Simulation summary

Q: What does DFT-r2SCAN give for Rh?
A: The r2SCAN square-wire resistivity ρ (w = 8 nm, T = 300 K, any SOC correction included) is 9.4 μΩ·cm, the τ_Drude (300 K, r2SCAN, SOC-corrected where applicable) is 10.0 fs, the electrical resistivity due to phonon scattering at 77 K in the Ziman approximation, using r2SCAN with any correction for spin-orbit interaction is 0.56 μΩ·cm, the Drude plasma energy at the r2SCAN level, with any correction for the spin-orbit interaction is 10.32 eV, the temperature coefficient of the phonon-limited resistivity at 300 K (r2SCAN, with any spin-orbit correction) is 0.372 % per K and the ratio of worst-direction to best-direction resistivity in r2SCAN, after any SOC correction is 1.00.

Q: What does DFT-r2SCAN give for La3AlBr3 (#221)?
A: The r2SCAN square-wire resistivity ρ (w = 8 nm, T = 300 K, any SOC correction included) is 87.5 μΩ·cm, the τ_Drude (300 K, r2SCAN, SOC-corrected where applicable) is 27.7 fs, the ρph(77 K) from Ziman's resistivity formula is 5.42 μΩ·cm, the Drude plasma energy at the r2SCAN level, with any correction for the spin-orbit interaction is 2.37 eV, the temperature coefficient of the phonon-limited resistivity at 300 K (r2SCAN, with any spin-orbit correction) is 0.359 % per K and the ratio of worst-direction to best-direction resistivity in r2SCAN, after any SOC correction is 1.00.

Q: What does DFT-r2SCAN give for YZr2N3 (P-3m1) (spin-orbit: if heavy)?
A: The r2SCAN square-wire resistivity ρ (w = 8 nm, T = 300 K, any SOC correction included) is 29.6 μΩ·cm.

Q: What does DFT-r2SCAN give for Ti4Al2CO (#164)?
A: The r2SCAN square-wire resistivity ρ (w = 8 nm, T = 300 K, any SOC correction included) is 42.0 μΩ·cm, the τ_Drude (300 K, r2SCAN, SOC-corrected where applicable) is 16.7 fs, the electrical resistivity due to phonon scattering at 77 K in the Ziman approximation, using r2SCAN with any correction for spin-orbit interaction is 2.95 μΩ·cm, the Drude plasma energy at the r2SCAN level, with any correction for the spin-orbit interaction is 2.81 eV, the temperature coefficient of the phonon-limited resistivity at 300 K (r2SCAN, with any spin-orbit correction) is 0.424 % per K and the ratio of worst-direction to best-direction resistivity in r2SCAN, after any SOC correction is 5.17.

Q: What does DFT-r2SCAN give for Sc3NbPd12 (#123)?
A: The r2SCAN square-wire resistivity ρ (w = 8 nm, T = 300 K, any SOC correction included) is 23.0 μΩ·cm, the τ_Drude (300 K, r2SCAN, SOC-corrected where applicable) is 36.1 fs, the electrical resistivity due to phonon scattering at 77 K in the Ziman approximation, using r2SCAN with any correction for spin-orbit interaction is 1.85 μΩ·cm, the Drude plasma energy at the r2SCAN level, with any correction for the spin-orbit interaction is 3.35 eV, the temperature coefficient of resistivity (TCR) due to electron-phonon scattering at 300 K is 0.362 % per K and the ratio of worst-direction to best-direction resistivity in r2SCAN, after any SOC correction is 1.41.

Q: What does DFT-r2SCAN give for YRhAl (Pnma)?
A: The r2SCAN square-wire resistivity ρ (w = 8 nm, T = 300 K, any SOC correction included) is 37.9 μΩ·cm, the electron momentum relaxation time at 300 K (Drude model) is 7.98 fs, the electrical resistivity due to phonon scattering at 77 K in the Ziman approximation, using r2SCAN with any correction for spin-orbit interaction is 8.06 μΩ·cm, the r2SCAN plasma frequency is 3.68 eV, the temperature coefficient of the phonon-limited resistivity at 300 K (r2SCAN, with any spin-orbit correction) is 0.357 % per K and the ratio of worst-direction to best-direction resistivity in r2SCAN, after any SOC correction is 4.66.

Task: estimate the DFT-r2SCAN result for Zr3CN2 (#164).
Answer: r2SCAN square-wire resistivity ρ (w = 8 nm, T = 300 K, any SOC correction included) 27.0 μΩ·cm, electron momentum relaxation time at 300 K (Drude model) 6.14 fs, electrical resistivity due to phonon scattering at 77 K in the Ziman approximation, using r2SCAN with any correction for spin-orbit interaction 1.19 μΩ·cm, r2SCAN plasma frequency 7.15 eV, temperature coefficient of the phonon-limited resistivity at 300 K (r2SCAN, with any spin-orbit correction) 0.449 % per K and ratio of worst-direction to best-direction resistivity in r2SCAN, after any SOC correction 1.01

Task: estimate the DFT-r2SCAN result for La2Rh2Ge (#15).
Answer: r2SCAN square-wire resistivity ρ (w = 8 nm, T = 300 K, any SOC correction included) 173.1 μΩ·cm, τ_Drude (300 K, r2SCAN, SOC-corrected where applicable) 3.8 fs, electrical resistivity due to phonon scattering at 77 K in the Ziman approximation, using r2SCAN with any correction for spin-orbit interaction 44.85 μΩ·cm, Drude plasma energy at the r2SCAN level, with any correction for the spin-orbit interaction 2.53 eV, temperature coefficient of the phonon-limited resistivity at 300 K (r2SCAN, with any spin-orbit correction) 0.341 % per K and resistivity anisotropy ρ_max/ρ_min 1.67

Q: What does DFT-r2SCAN give for Zr2TiC3 (#164)?
A: The r2SCAN square-wire resistivity ρ (w = 8 nm, T = 300 K, any SOC correction included) is 49.7 μΩ·cm, the τ_Drude (300 K, r2SCAN, SOC-corrected where applicable) is 23.6 fs, the electrical resistivity due to phonon scattering at 77 K in the Ziman approximation, using r2SCAN with any correction for spin-orbit interaction is 0.87 μΩ·cm, the Drude plasma energy at the r2SCAN level, with any correction for the spin-orbit interaction is 3.45 eV, the temperature coefficient of resistivity (TCR) due to electron-phonon scattering at 300 K is 0.508 % per K and the ratio of worst-direction to best-direction resistivity in r2SCAN, after any SOC correction is 1.11.

Q: What does DFT-r2SCAN give for Sc2InS (#166)?
A: The r2SCAN square-wire resistivity ρ (w = 8 nm, T = 300 K, any SOC correction included) is 40.7 μΩ·cm, the τ_Drude (300 K, r2SCAN, SOC-corrected where applicable) is 12.2 fs, the ρph(77 K) from Ziman's resistivity formula is 4.70 μΩ·cm, the Drude plasma energy at the r2SCAN level, with any correction for the spin-orbit interaction is 3.77 eV, the temperature coefficient of the phonon-limited resistivity at 300 K (r2SCAN, with any spin-orbit correction) is 0.366 % per K and the ratio of worst-direction to best-direction resistivity in r2SCAN, after any SOC correction is 1.52.

Task: estimate the DFT-r2SCAN result for Ca2C (#123).
Answer: r2SCAN square-wire resistivity ρ (w = 8 nm, T = 300 K, any SOC correction included) 35.9 μΩ·cm, τ_Drude (300 K, r2SCAN, SOC-corrected where applicable) 20.8 fs, ρph(77 K) from Ziman's resistivity formula 3.84 μΩ·cm, Drude plasma energy at the r2SCAN level, with any correction for the spin-orbit interaction 2.86 eV, temperature coefficient of the phonon-limited resistivity at 300 K (r2SCAN, with any spin-orbit correction) 0.387 % per K and ratio of worst-direction to best-direction resistivity in r2SCAN, after any SOC correction 2.62

Q: What does DFT-r2SCAN give for YCu4Si2 (#65)?
A: The r2SCAN square-wire resistivity ρ (w = 8 nm, T = 300 K, any SOC correction included) is 16.9 μΩ·cm, the τ_Drude (300 K, r2SCAN, SOC-corrected where applicable) is 15.0 fs, the electrical resistivity due to phonon scattering at 77 K in the Ziman approximation, using r2SCAN with any correction for spin-orbit interaction is 1.32 μΩ·cm, the Drude plasma energy at the r2SCAN level, with any correction for the spin-orbit interaction is 6.12 eV, the temperature coefficient of the phonon-limited resistivity at 300 K (r2SCAN, with any spin-orbit correction) is 0.374 % per K and the resistivity anisotropy ρ_max/ρ_min is 1.35.